r2SCAN+D3(BJ) run on CuGe2P3 (Cm) finished: atomic volume = 18.8 Å3/atom
HSE06 run on FeCr2SnO6 (R3, no. 146) finished: largest atomic spin magnetic moment = 3.713 μB
r2SCAN+rVV10 run on NbCu2Zn3 (P4/mmm, no. 123) finished: formation enthalpy = -0.12 eV atom⁻¹
PBEsol run on SrPd2Sn2 (I4/mmm, no. 139) finished: atomic volume = 23.3 Å3/atom